crystal, symmetry, case, measured, theory, remark, calculated band gap [eV]
Sc2S3, C2/c, -, Sc2S3 (Fddd): band gap 2.78 eV, DFT-HSE06, -, 1.93
cubic Zr3TiO, Pm-3m, -, -, HISS, -, 0.00
tetragonal BiAsO4, I4_1/a, -, -, DD-r2SCANH, -, 5.11
rhombohedral BaSrPtSi, R3m, -, -, DFT (LDA), -, 0.00
CdMn4Se4Te, Cm, -, -, DFT-r2SCAN, not the ground state, 0.67
tetragonal Mg2Rh4GaSi, P4/mmm, -, -, AM05, -, 0.00
AgCdInSe3, Cm, -, -, r2SCAN+D3(BJ)-ATM, -, 0.22
monoclinic CdAg2Zn, C2/m, -, -, DFT-PBEsol, -, 0.00
MgHgS2, Pmc21, -, -, DFT-HSE06, -, 2.11
wurtzite BP, -, "-3.6% [0001] uniaxial strain, lateral dimensions fixed", "unstrained BP (phase not stated): band gap 2.1 eV (indirect, approximate)", GFN1-xTB (tight binding), -, 2.48
tetragonal Mg4PdAg, P4/mmm, -, -, r2SCAN+SOC, -, 0.00
hexagonal Kr, P6_3/mmc, -, "Kr (solid, Fm-3m): band gap 11.7 eV (from Wannier series limit, n=2 and 3 lines, optical exciton series)", HSE06+D3, -, 8.64
rhombohedral Sn7S5SeTe, R3m, in the unit cell of Pb7S5SeTe, -, DFT-r2SCAN, -, 0.42
tetragonal Li2NaTaS4, P-42m, "biaxial ε∥ = +4.5%, (001) plane", -, DFT-PBEsol, -, 3.14
tetragonal Li4Rh4PbSi3, I4mm, -, -, OFR2, -, 0.00
Rb2TlInO4, P2/m, +1% biaxial strain in the (010) plane, -, r2SCAN+D3(BJ)-ATM, -, 1.70
trigonal NiCu3In2, P-3m1, "under biaxial strain of +2.4% in the (10-10) plane, other dimensions fixed", -, DFT-PBEsol, -, 0.00
trigonal Cs3F2I, P-3m1, -, -, DFT-HSE06, -, 4.33
trigonal Ti6O, P-31m, uniaxial strain ∥ [0001]: +1.2%, -, DFT-HSE06, -, 0.00
orthorhombic HfSi2C3, Imm2, -, -, DFT-HSE06, -, 1.22
orthorhombic Mo2InSn3, Fmm2, -, -, DFT-HSE06, -, 0.00
tetragonal NbAuAl2, P4/mmm, in the unit cell of NbRhAl2, -, DFT-HSE06, -, 0.00
MgInSc2Ni, Cmcm, -, -, DFT-HSE06, -, 0.00
tetragonal BeLiVO4, I-4, "biaxial ε∥ = +0.75%, (100) plane", -, DFT-HSE06, -, 5.28
tetragonal Li2BeSnSe4, I-4, -, -, WC, -, 1.80
tetragonal MgCd2Hg2Se5, I-4m2, uniaxial strain ∥ [110]: -2.4%, -, HISS, -, 1.25
rhombohedral CdSnGe2O6, R3, -, -, DFT-HSE06, -, 2.53
rhombohedral MgCdO2, R3m, "biaxial ε∥ = +3.6%, (0001) plane", -, DFT-HSE06, -, 2.17
orthorhombic NbW, Cmm2, -, -, DFT-HSE06, -, 0.00
Ti2Mo, C2/m, -, -, DFT-PBEsol, -, 0.00
orthorhombic V6MoW3, Amm2, -, -, HISS, -, 0.00
IrNi4, I4/m, -, -, DFT-r2SCAN, -, 0.00